compound, space group, system, method, remark, result
In2AlSb2As, P3m1, "(11-20) surface, 6.6 Å film", DFT-LDA, -, CBM depth below vacuum 4.76 eV
TiSiO4, C2/m, "neutral O vacancy (next to 3 Si), 36-atom cell", DFT (PBEsol), -, theoretical largest energy gap near the Fermi level 2.754 eV; theoretical HOMO-LUMO gap 0.000 eV
nickel monohydride(001) slab, "Fm-3m, no. 225", 9.3 Å thick, WC, -, vacuum work function 4.94 eV
ScPb₂NbO₆, "Amm2, no. 38", -, BLYP, doubtful: it includes the strain energy of another functional's geometry, ΔH_f -2.40 eV atom⁻¹